First-principles data

Compound; Space group; Case; Method; Result
ZnSrSi2O6; R-3; at the lattice parameters of SrZnC2O6; LDA; CBM effective mass 0.44 m_e
RuCo3Ni3; R3m; +2.25% biaxial strain in the (0001) plane, other dimensions held; r²SCAN; total magnetic moment per atom 1.26 μB/atom
TiVO4; I-4m2; -0.75% biaxial strain in the (001) plane; r²SCAN; (001) out-of-plane strain 1.265 %
MoF6; Im-3m; external pressure of 6 GPa; GW (G0W0 from HSE06); computed E_g 8.65 eV